Simulation summary

r2SCAN run on CdHg4Se2Te3 [I-4m2] finished: E_f = -0.3 eV per atom
r2SCAN run on ordered Ti0.5Zr0.5GeSi [F222, no. 22] finished: E_f = -0.4 eV per atom
SevenNet-l3i5 (machine-learned potential) run on Al2CuNiRu [I4mm, no. 107] finished: E_f = -0.5 eV per atom
LDA run on Rb2NaTeH [P4/mmm] finished: E_f = -0.7 eV per atom
optB88-vdW run on Zn3Pd2 [P-3m1, no. 164] finished: E_f = -0.4 eV per atom
BEEF-vdW run on PtPdSr2Ge6 [Amm2, no. 38] (remark: doubtful: it includes the strain energy of another functional's geometry) finished: E_f = -0.5 eV per atom
LDA run on Cd7S4Se3 [R3m, no. 160] finished: E_f = -0.6 eV per atom
r2SCAN+SOC run on HfV3Al2C2 [P3m1] finished: E_f = -0.6 eV per atom
r2SCAN run on Re2GaC [P63/mmc] finished: E_f = 0.3 eV per atom
SCAN run on A15 PdV3 finished: E_f = -0.2 eV per atom
LDA run on CuTlSe2 [P-4m2] finished: E_f = -0.2 eV per atom [measured: CuTlSe2 (I-42d): formation enthalpy = -97.91 kJ/mol (298 K, EMF)]
TPSS run on NbAsP [C2/m, no. 12] (remark: doubtful: it includes the strain energy of another functional's geometry) finished: E_f = -0.6 eV per atom
HSE06 run on CaY3 [P-6m2] (remark: doubtful: it includes the strain energy of another functional's geometry) finished: E_f = 0.0 eV per atom
SevenNet-0 (machine-learned potential) run on VWN [C2/m, no. 12] finished: E_f = -0.5 eV per atom
r2SCAN run on GaAuSe2 [R-3m, no. 166] finished: E_f = -0.3 eV per atom
vdW-DF3-opt2 run on ordered Hf0.5Zr0.5SeTe [P3m1, no. 156] finished: E_f = -1.1 eV per atom
r2SCAN+SOC run on Cu2Sn3Al [Fmm2, no. 42] finished: E_f = 0.1 eV per atom
SCAN run on AlIn4P2N3 [Imm2, no. 44] (remark: doubtful: it includes the strain energy of another functional's geometry) finished: E_f = -0.2 eV per atom
LDA run on Pt2SnHfSe8 [P2/m, no. 10] (remark: doubtful: it includes the strain energy of another functional's geometry) finished: E_f = -0.6 eV per atom
AM05 run on SnPtBaGe2 [I4mm, no. 107] finished: E_f = -0.7 eV per atom
r2SCAN+rVV10+SOC run on Ga2InP2Sb [Cm, no. 8] finished: E_f = -0.3 eV per atom
PBEsol run on ordered Sr0.75Ca0.25O [P-43m, no. 215] finished: E_f = -2.7 eV per atom
PET-OMAD-S (machine-learned potential) run on D022-Ga3Ti finished: E_f = -0.4 eV per atom
MACE-MPA-0 (machine-learned potential) run on ordered Mg0.25Cd0.5Zn0.25S [R3m, no. 160] finished: E_f = -0.9 eV per atom